Computed values

At the optB88-vdW//r2SCAN+rVV10 level, the reaction Mo(MeCp)(CO)2(NO) → Mo(MeCp)(CO)(NO)* + CO (Mo(MeCp)(CO)2(NO) = dicarbonyl(methylcyclopentadienyl)(nitrosyl)molybdenum) at a full inhibitor layer of bis(dimethylamino)dimethylsilane (bound by SiMe2(NMe2)2 + H* → SiC4H12N* + C2H7N; 2.1 per nm²) on amorphous SiO2 with 4.1 OH per nm² (1.45 nm² cell) (remark: not checked against measurements; an unconfirmed saddle; one patch of a glass that a learned potential made; the slab has a lower form) shows a transition-state energy referenced to the reactants at infinite separation of 1.25 eV, a transition-state energy relative to the adsorbed state of 2.26 eV and an increase in TS energy caused by the inhibitor, relative to the uninhibited surface, each at its best site of 0.57 eV. According to ωB97M-V//r2SCAN+rVV10, the reaction O-[C6H15Si]* + Hf(NMe2)4 → O-Hf(NMe2)3* + [C6H15Si]NMe2 (Hf(NMe2)4 = tetrakis(dimethylamido)hafnium) at a full inhibitor layer of butyl(dimethylamino)dimethylsilane (bound by SiMe2(nBu)(NMe2) + H* → SiC6H15* + C2H7N; 2.5 per nm²) on a-HfO2 with a surface OH coverage of 6.7 per nm² (1.19 nm² supercell) (remark: not checked against measurements; from a constrained structure, not a true saddle; one patch of a glass that a learned potential made) has a transition-state energy referenced to the reactants at infinite separation of 3.12 eV and a transition-state energy relative to the adsorbed state of 3.96 eV. At the r2SCAN+rVV10 level, the reaction Mo(CO)6 → Mo(CO)5* + CO* at a full inhibitor layer of ethanethiol (bound by EtSH → C2H5S* + ½ H2; 5.0 per nm²) on bare TiN(100) surface (1.78 nm² supercell) (remark: not checked against measurements) shows a transition-state energy referenced to the reactants at infinite separation of 1.79 eV, an increase in TS energy caused by the inhibitor, relative to the uninhibited surface, each at its best site of 2.87 eV and a reaction energy with the products still adsorbed, referenced to the separated reactants of 0.53 eV. According to rev-vdW-DF2//r2SCAN+rVV10, the reaction Cu(dmap)2 → C10H23CuN2O2* + H* (by C-H scission; Cu(dmap)2 = bis(1-dimethylamino-2-propoxo)copper) on Ru(0001) (clean surface) (1.57 nm² supercell) (remark: r2SCAN+rVV10 missed its lab check on barriers; other bonds change too) has a transition-state energy referenced to the reactants at infinite separation of -3.34 eV.